First-principles data

1. Sr(PF6)F (P4212): hybrid DFT (HSE06) calculated band-gap energy 9.75 eV
2. Br₂I₂Ta (Immm): r2SCAN with independent particles and optB86b-vdW's gap, where absorption reaches 1 per μm absorption onset (α = 1 μm⁻¹) 1.51 eV